Calculations on HZO in P21/c with Boltzmann equation in r²SCAN yield an off-diagonal fraction κOD/κL at room temperature (BTE, r2SCAN) of 2.87 %, a ratio of maximum to minimum directional lattice thermal conductivity at room temperature from the Boltzmann transport equation with the r2SCAN functional of 1.33, a lowest principal lattice thermal conductivity at room temperature from the phonon Boltzmann equation with r2SCAN force constants of 12.85 W/m·K, a r2SCAN average phonon linewidth-to-frequency ratio at room temperature of 1.8 % and an orientationally averaged κ_lat at room temperature from r2SCAN of 14.45 W/m·K.

Calculations on WYN2 in Pnma with Boltzmann equation in r²SCAN yield an off-diagonal fraction κOD/κL at room temperature (BTE, r2SCAN) of 0.83 % and a mean ratio of phonon line width to phonon frequency at room temperature (DFT-BTE, r2SCAN) of 0.50 %.

With Boltzmann equation in r²SCAN, we obtain for InZn3CuS5 in P1 an off-diagonal fraction κOD/κL at room temperature (BTE, r2SCAN) of 1.75 %, a ratio of maximum to minimum directional lattice thermal conductivity at room temperature from the Boltzmann transport equation with the r2SCAN functional of 1.15, a lowest principal lattice thermal conductivity at room temperature from the phonon Boltzmann equation with r2SCAN force constants of 11.18 W/m·K, a mean ratio of phonon line width to phonon frequency at room temperature (DFT-BTE, r2SCAN) of 1.91 % and an orientationally averaged κ_lat at room temperature from r2SCAN of 11.9 W/m·K.

With Boltzmann equation in r²SCAN+rVV10, we obtain for SnSe in Pnma an off-diagonal fraction κOD/κL at room temperature (BTE, r2SCAN) of 4.11 %, a lattice thermal conductivity along the least conductive direction at room temperature (dispersion-corrected r2SCAN) of 0.935 W/m·K, an average frequency-normalised phonon broadening at room temperature from r2SCAN including dispersion interactions of 1.8 % and a direction-averaged lattice contribution to the thermal conductivity at room temperature from Boltzmann transport theory at the r2SCAN level of 1.75 W/m·K. In experiments on SnSe (Pnma), the thermal conductivity is 1.8 W/(m K) (Pnma, single crystal, 298 K, lattice part, near-stoichiometric crystal).

Calculations on monoclinic hafnia in P21/c with Boltzmann equation in r²SCAN yield an off-diagonal fraction κOD/κL at room temperature (BTE, r2SCAN) of 2.87 %, a ratio of maximum to minimum directional lattice thermal conductivity at room temperature from the Boltzmann transport equation with the r2SCAN functional of 1.35, a lowest principal lattice thermal conductivity at room temperature from the phonon Boltzmann equation with r2SCAN force constants of 10.30 W/m·K, a mean ratio of phonon line width to phonon frequency at room temperature (DFT-BTE, r2SCAN) of 1.39 % and an orientationally averaged κ_lat at room temperature from r2SCAN of 12.3 W/m·K. Measurements on it find a thermal conductivity of 1.14 W/(m K) (monoclinic).

With Boltzmann equation in r²SCAN+rVV10, we obtain for In4Sb3As in I-42m an off-diagonal fraction κOD/κL at room temperature (BTE, r2SCAN) of 1.00 % and a mean ratio of phonon line width to phonon frequency at room temperature (DFT-BTE, r2SCAN) of 1.30 %.

Calculations on chromium dinitride in P63/mmc with Boltzmann equation in r²SCAN yield an off-diagonal fraction κOD/κL at room temperature (BTE, r2SCAN) of 0.05 %, a ratio of maximum to minimum directional lattice thermal conductivity at room temperature from the Boltzmann transport equation with the r2SCAN functional of 1.23, a lowest principal lattice thermal conductivity at room temperature from the phonon Boltzmann equation with r2SCAN force constants of 165.84 W/m·K, a mean ratio of phonon line width to phonon frequency at room temperature (DFT-BTE, r2SCAN) of 0.19 % and an orientationally averaged κ_lat at room temperature from r2SCAN of 178.56 W/m·K.

Calculations on Ge2SiP3 in C2/m with Boltzmann equation in r²SCAN+D4 yield an off-diagonal fraction κOD/κL at room temperature (BTE, r2SCAN) of 0.00 %, a direction-averaged lattice contribution to the thermal conductivity at room temperature from Boltzmann transport theory at the r2SCAN level of 29.34 W/m·K, an average frequency-normalised phonon broadening at room temperature from r2SCAN including dispersion interactions of 0.3 %, a lowest principal lattice thermal conductivity at room temperature from the phonon Boltzmann equation with r2SCAN force constants of 2.46 W/m·K and a r2SCAN+rVV10 anisotropy ratio (max/min) of the lattice thermal conductivity at room temperature of 25.2.

With Boltzmann equation in r²SCAN+rVV10, we obtain for ZnSiAsP in I212121 an off-diagonal fraction κOD/κL at room temperature (BTE, r2SCAN) of 0.39 %, a ratio of maximum to minimum directional lattice thermal conductivity at room temperature from the Boltzmann transport equation with the r2SCAN functional of 1.09, a lowest principal lattice thermal conductivity at room temperature from the phonon Boltzmann equation with r2SCAN force constants of 19.70 W/m·K, a mean ratio of phonon line width to phonon frequency at room temperature (DFT-BTE, r2SCAN) of 0.71 % and a mean phonon thermal conductivity κph at room temperature calculated using r2SCAN with van der Waals corrections of 20.63 W/m·K.

With Boltzmann equation in r²SCAN, we obtain for CrBeLa3S7 in P63 an off-diagonal fraction κOD/κL at room temperature (BTE, r2SCAN) of 9.39 % and a r2SCAN average phonon linewidth-to-frequency ratio at room temperature of 1.6 %.

Calculations on Cr2MnSe4 in C2/m with Boltzmann equation in r²SCAN yield an off-diagonal fraction κOD/κL at room temperature (BTE, r2SCAN) of 3.21 % and a mean ratio of phonon line width to phonon frequency at room temperature (DFT-BTE, r2SCAN) of 1.35 %.

With Boltzmann equation in r²SCAN+rVV10, we obtain for ScIn3S6 in R3 an off-diagonal fraction κOD/κL at room temperature (BTE, r2SCAN) of 7.92 %, a ratio of maximum to minimum directional lattice thermal conductivity at room temperature from the Boltzmann transport equation with the r2SCAN functional of 1.19, a lowest principal lattice thermal conductivity at room temperature from the phonon Boltzmann equation with r2SCAN force constants of 2.83 W/m·K, a mean ratio of phonon line width to phonon frequency at room temperature (DFT-BTE, r2SCAN) of 2.83 % and a direction-averaged lattice contribution to the thermal conductivity at room temperature from Boltzmann transport theory at the r2SCAN level of 3.00 W/m·K.